DFT results

LiZnPSe4 (I-4) by r2SCAN+rVV10 => mean on-site force constant Φ_ii of Li 45 N/m, mean on-site force constant Φ_ii of Zn 102 N/m, mean on-site force constant Φ_ii of P 287 N/m, mean on-site force constant Φ_ii of Se 133 N/m